| formula | functional | remark | formation energy when neutral (from fcc Ag and α-B) [eV] |
|---|---|---|---|
| Ag_B defect in a freestanding h-BN monolayer | r2SCAN+rVV10 | depends on the cell's size; not checked against measurements | 9.39 |